[r2SCAN+rVV10] polar orthorhombic (Pca21) HfO2 with Sr on 6.25% of the cation sites and Mo on 6.25% of the cation sites, stress-free, one quasi-random Hf28Sr2Mo2O64 cell, uniform polarization reversal with oxygen crossing the cation planes, through Pbcm: V/N_cation at the transition state = 32.94 Å³, calculated bandgap energy (at the transition state) = 2.1 eV
[PBEsol on HSE06 geometries] wurtzite GaN (P63mc), Sc on Ga's site next to interstitial N, charge +1, spin 1, about Cs symmetry, nucleus: Ga with 4 N at 1.90 to 1.98 Å, 2.71 Å from the atom with the most spin, mean of 2 alike (remark: the isotropic part lacks core polarization): gallium-69 contact hyperfine constant = 67.3 MHz, b(⁶⁹Ga) (axial hf term, A∥ = a + 2b) = 12.3 MHz
[DFT (r2SCAN)] W impurity at the fcc-Cu Σ13(431)[-111] STGB, Cu substitutional site, 1.3 Å off the boundary plane, 1 solute/0.98 nm² (remark: this method missed its lab check): energy of the segregated solute minus that of the solute on a substitutional site in bulk Cu = -0.23 eV
[PBEsol on HSE06 geometries] a-SiO2 on a-InGaZnO4, O vacancy with added N (charge +5; 0.9 Å into the amorphous InGaZnO4 from the interface; nearest its centre are N at 0.0 Å, O at 1.2 Å and O at 1.3 Å) in a stack (remark: atoms' shifts narrowly missed their lab check; one small model of the interface; includes a wider rearrangement of the stack; an unsure alignment; atoms move off their sites): defect-induced initial-state O 1s CLS of a single atom at 3.7 Å from the centre of the defect = 1.55 eV, defect-induced initial-state In 3d CLS of a single atom at 3.8 Å from the centre of the defect = 1.27 eV, defect-induced initial-state Ga 2p CLS of a single atom at 3.8 Å from the centre of the defect = 0.24 eV, defect-induced initial-state O 1s CLS of a single atom at 3.8 Å from the centre of the defect = 1.69 eV
[hybrid DFT (HSE06)] alpha-Al2O3, rhodium on the aluminum site (RhAl), charge -3, spin 1/2, about C1 symmetry, nucleus: O with 3 Al at 1.79 to 1.86 Å and 1 Rh at 2.12 Å, 2.12 Å from the atom with the most spin (remark: this charge is never the stable one): local p-channel spin population (PAW-sphere projection) = 0.040 electrons
[rev-vdW-DF2] clean Si(111) 2×2 adatom reconstruction, band of the antisymmetric Si-H stretch of SiH2 bonded to Cl and Si (one mode per cell) at the reacting site after the step SiH2Cl2(g) → SiH2Cl* + Cl* (at an adatom and the nearest rest atom (bare Si and bare Si)), cell area 1.5 nm² (remark: not checked against measurements; the product may have lower forms): IR band intensity per simulation cell (electric field along the surface normal) = 0.0 km/mol
[DFT (r2SCAN)] 4H-SiC, aluminum–aluminum complex (AlSi–AlSi), at two h-type Si lattice sites, spin moment 1 μB in the -1 charge state and 0 μB in the -2 charge state (remark: the pair isn't bound at some charges; such energies were too low in their lab check): vertical luminescence energy for conduction-band electron capture, initial defect charge -1 = 1.78 eV, vertical absorption energy for exciting an electron from the defect at charge -2 to the conduction band = 2.18 eV, vertical luminescence energy for valence-band hole capture, initial defect charge -2 = 0.43 eV, vertical optical ionization energy, hole to the valence band, initial charge state -1 = 0.83 eV
[DFT (r2SCAN)] Zn atom on the Ga site of a Ga dangling bond backed by three N, near the interface of Si3N4 on the polar faces of GaN, 0.6 Å into the GaN from its (0001) gallium-face interface with Si3N4 (interface 1) (remark: one site in one model; not checked against measurements): passivation reaction energy (negative if exothermic) exchanging atoms with hcp Zn and α-Ga (Fermi level at mid-gap of GaN) = 0.46 eV
[hybrid DFT (HSE06)] B1 MgO, sodium–nitrogen complex (NaMg–NO), charge -1, spin 1/2, about C4v symmetry, nucleus: O with 5 Mg at 2.00 to 2.09 Å and 1 Na at 2.22 Å, 3.11 Å from the atom with the most spin, mean of 4 alike: ¹⁷O principal hyperfine coupling constant (smallest in magnitude) = -0.74 MHz, ¹⁷O A-tensor eigenvalue of intermediate magnitude = -0.75 MHz, largest-magnitude principal value of the ¹⁷O hyperfine tensor = -6.92 MHz, core contribution to the ¹⁷O Fermi contact term = 1.47 MHz
[LAK on r2SCAN geometries] Ga-Zn-O in the amorphous phase (Ga:Zn at. ratio 1:2), O atom (bonded to 1 Ga and 3 Zn; 3.54 Å from the defect) at an O vacancy holding two H (charge +2; as one H on metal and a hydroxyl; the missing O was bonded to 1 Ga and 3 Zn; nearest metals Ga at 1.7 Å, Zn at 2.3 Å, Zn at 2.8 Å, Zn at 3.0 Å and Zn at 3.4 Å) (remark: such values missed their lab check; a learned potential made the glass): ¹⁷O quadrupole coupling constant (C_Q) = -2.70 MHz
[ωB97X-D3(BJ)] gaseous RhH(EtCp)(OH)(CO): μ_tot = 3.21 D
[r2SCAN with HSE06 band edges] MgZnO2 (Pmc2_1, no. 26), interstitial carbon (C_{i}), alloy with ordered site occupancies (remark: a lower state may be missing; a further charge may be stable): minimum stable charge state = 0.00 e